Task: estimate the r2SCAN+D4 result for AlSiTe [#166].
Answer: cell volume per atom 27.3 Å³/atom

Task: estimate the r2SCAN+U result for a neutral O vacancy in Mn8Sb16O33 [P1].
Answer: vacancy-induced Δμ_tot 2 μB

Q: What does DFT-r2SCAN give for Hf3Al3N [Fd-3m]?
A: The net magnetic moment μ is 0.00 μ_B/atom.

Task: estimate the r2SCAN+rVV10 result for NaTi₅O₄ [#160] (remark: the magnetic order is undecided).
Answer: net magnetic moment μ 0.06 μ_B/atom

Q: What does DFT-r2SCAN give for NpHfC₂ [#166]?
A: The highest magnetic moment on any atom is 2.45 μB, the saturation magnetization is 0.00 T, the unsigned degree of spin polarisation at EF is 0.00 % and the energy of the lowest non-ferromagnetic order relative to the ferromagnetic state is -21 meV per magnetic atom.

Task: estimate the r2SCAN+rVV10 result for TlAlHf₂O₇ [#63].
Answer: theoretical density 9.70 g/cm³ and cohesive energy of the solid 6.56 eV/atom

Task: estimate the DFT-r2SCAN result for BaBeGeO₄ [#33].
Answer: theoretical density 4.92 g/cm³, energy above the lowest-energy combination of other phases 5 meV atom⁻¹ and cohesive energy of the solid 5.61 eV/atom

Q: What does RPBE give for TaAlSi [#43]?
A: The RPBE ΔE_ads(*H) is -0.52 eV.

Q: What does DFT-r2SCAN give for MgTiSi2Te6 [R3]?
A: The cell volume per atom is 31.0 Å³/atom.

Q: What does DFT-HSE06 give for Sr₃O₂(SO₄) [#36]?
A: The cell volume per atom is 17.3 Å³/atom.

Task: estimate the DFT-r2SCAN result for titanium(IV) oxide (TiO₂) [#150].
Answer: compression modulus 217 GPa
Experimentally, TiO2 (rutile, P42/mnm) has a bulk modulus of 216 GPa.

Task: estimate the DFT-r2SCAN result for MnFeAl₃Si [#38].
Answer: cell volume per atom 12.2 Å³/atom

Q: What does r2SCAN+rVV10 give for the (001) facet of MgIn₂ [#139]?
A: The specific surface energy is 0.69 J/m^2.

Task: estimate the DFT-r2SCAN result for Li₈Sr₃Ca₃Si₄N₁₂ [#3].
Answer: compression modulus 101 GPa

Q: What does DFT-r2SCAN give for niobium(IV) sulfide (NbS₂) [#140]?
A: The cell volume per atom is 23.4 Å³/atom.

Q: What does DFT-r2SCAN give for the (211) facet of PaAl₃ [#221]?
A: The work function is 3.64 eV.

Task: estimate the r2SCAN+rVV10 result for SrEr₂Te₄ [#62].
Answer: energy to create one tellurium vacancy on a crystal facet 3.92 eV

Task: estimate the r2SCAN+rVV10 result for NaLiAc₂O₂Te₂ [#129].
Answer: theoretical density 6.64 g/cm³, energy above the lowest-energy combination of other phases 21 meV atom⁻¹ and cohesive energy of the solid 5.14 eV/atom

Task: estimate the DFT-HSE06 result for ScGa₃O₆ [#11].
Answer: computed E_gap 4.67 eV

Q: What does DFT-r2SCAN give for MgCo8CdB8 [P2/c]?
A: The cell volume per atom is 9.0 Å³/atom.

Task: estimate the DFT-r2SCAN result for SrCe₂O₄ [#227].
Answer: rigidity modulus 33 GPa and Young modulus 88 GPa

Q: What does derived from HSE06, and from the study of doping limits (r2SCAN+rVV10, against HSE06's band edges) give for Li2ZnSe2 [P42/nmc]?
A: The separation of the n-type and p-type Fermi-level pinning energies is 1.00 eV.

Task: estimate the DFT-r2SCAN result for Ni3Ga4Sb [R3m].
Answer: cell volume per atom 15.1 Å³/atom

Task: estimate the DFT-r2SCAN result for La₄HfIr₃O₁₄ [#166].
Answer: compression modulus 192 GPa